Calculated properties

When (cyclopentadienyl)trimethoxohafnium adsorbed on a full inhibitor layer of acetic acid (bound by AcOH + OH* → C2H3O2* + H2O; 6.7 per nm²), less one molecule per cell, on amorphous HfO2 with 6.7 OH/nm² (slab cell with a surface area of 1.19 nm²) is calculated with r2SCAN+rVV10 (remark: one patch of a glass that a learned potential made), the nearest-neighbor distance from the molecule's Hf to inhibitor H is 3.13 angstrom, the vertical distance of the precursor's Hf above the undisturbed layer's highest heavy atom is 1.1 angstrom and the Q_Bader(adsorbate) is 0.01 e.